DFT results

- Cs2Ni3PbF12 (space group R-3m): PBE+U formation energy -2.52 eV per atom
- monoclinic Cr₄LaNd₃O₁₂ (space group Pm): PBE+U volume per atom 12.1 Å³ per atom
- YPb2NbO6 (space group P4/mmm): SevenNet-l3i5 (machine-learned potential) volume per atom 15.3 Å³ per atom
- WS₂ (tungsten(IV) sulfide), freestanding sheet, strained +1.5% along both in-plane axes: DFT-PBE lowest optical phonon frequency at Γ (imaginary shown as negative) 283.6 cm-1